Computed values

optB88-vdW//r²SCAN+rVV10 gives HfI4 adsorbed on a full inhibitor layer of trimethoxy(propyl)silane (bound by Si(nPr)(OMe)3 + H* → SiC5H13O2* + CH4O; 2.8 per nm²) on amorphous SiO2 with 4.1 OH per nm² (1.45 nm² cell) (remark: not checked against measurements; one patch of a glass that a learned potential made; the slab has a lower form) an energy change on adsorption of the intact molecule (negative if bound) of -0.67 eV.